{"formula": "α-cristobalite SiO2(101) with 4.9 Si-H per nm²", "case": "etch step (*O)3SiH + HF(g) + H2O(g) → (*O)2SiHF + *OH + H2O(g) (HF breaking the Si-O back bond, with H2O as the proton's relay), 1.63 nm² cell", "xc": "HSE06-D3(BJ)//r²SCAN+rVV10", "calculated thin-slab energy gap before the reaction step, taking surface states into account [eV]": 8.43, "highest occupied level of the slab relative to the vacuum level before reaction [eV]": -8.94, "vacuum-referenced lowest unoccupied eigenvalue of the slab prior to the step [eV]": -0.51, "calculated Eg of the thin slab at the TS, surface states included [eV]": 7.31, "calculated band gap Eg of the thin slab after reaction (surface states included, any gas-phase product removed) [eV]": 8.08, "E_HOMO − E_vac of the slab (after the step, any gaseous product desorbed) [eV]": -8.73}
{"formula": "Ge(110) surface with each topmost Ge atom bonded to one H atom", "case": "etch step (*Ge)(*GeH)2GeF + H2O(g) → (*GeH)2GeF(OH) + *GeH (H2O breaking the Ge-Ge back bond), simulation cell of 1.36 nm²", "xc": "HSE06-D3(BJ)//r²SCAN+rVV10", "remark": "its k-points omit Γ, so the gap may be too wide", "calculated thin-slab energy gap before the reaction step, taking surface states into account [eV]": 2.48, "highest occupied level of the slab relative to the vacuum level before reaction [eV]": -5.36, "vacuum-referenced lowest unoccupied eigenvalue of the slab prior to the step [eV]": -2.88, "calculated Eg of the thin slab at the TS, surface states included [eV]": 2.29, "calculated post-reaction thin-slab bandgap (products adsorbed, surface states included) [eV]": 2.50}
{"formula": "Cl-Si(100) surface (2×1, 1 Cl on each dimer atom)", "case": "etch step Cl2(g) → Cl (on the site's neighbour Si) + Cl (on the site's own Si), with the surface's Si-Si parted (the first reaction of Cl2 near the Si-Si back bond of (*O)(*Si)(*SiCl)SiCl; O inserted in one of its back bonds), simulation cell of 1.18 nm²", "xc": "HSE06-D3(BJ)//r²SCAN+rVV10", "remark": "its k-points omit Γ, so the gap may be too wide", "calculated thin-slab energy gap before the reaction step, taking surface states into account [eV]": 2.16, "highest occupied level of the slab relative to the vacuum level before reaction [eV]": -6.61, "vacuum-referenced lowest unoccupied eigenvalue of the slab prior to the step [eV]": -4.45, "calculated Eg of the thin slab at the TS, surface states included [eV]": 1.71, "calculated post-reaction thin-slab bandgap (products adsorbed, surface states included) [eV]": 2.12}
{"formula": "hydroxylated m-HfO2(-111) slab carrying 2.3 terminal OH, 2.3 bridging OH and 2.3 H2O per square nanometre", "case": "reaction O-H* + HfCl4 → O-HfCl3* + HCl (first ligand exchange), in-plane supercell area of 1.31 nm²", "xc": "HSE06-D3(BJ)//r²SCAN+rVV10", "calculated E_LUMO − E_HOMO of the thin slab before the step (surface states counted) [eV]": 5.85, "highest occupied level of the slab relative to the vacuum level before the reaction [eV]": -7.28, "lowest unoccupied eigenvalue of the slab prior to the step (E_vac = 0) [eV]": -1.43}